Computed values

O vacancy near the amorphous HfO2/amorphous Al2O3 interface (1.9 Å into the amorphous HfO2 from interface 1) was studied in r2SCAN (remark: one site in one model; the glass itself may hold the carrier; the defect moves or rebonds away from this site; a lower structure may be missing; the same calculation in HSE06 missed its lab check), where its +2/-2 CTL referenced to the VBM of amorphous HfO2 equals 3.79 eV.
Within r2SCAN, an O vacancy with added Cl near the interface of amorphous HfO2 on amorphous SiO2 (0.3 Å into the amorphous HfO2 from interface 1) (remark: one site in one model; a metastable level in HSE06; the same calculation in HSE06 missed its lab check) is found to have a +1/0 CTL referenced to the VBM of amorphous HfO2 of 4.10 eV and a 0/-1 CTL referenced to the VBM of amorphous HfO2 of 2.04 eV.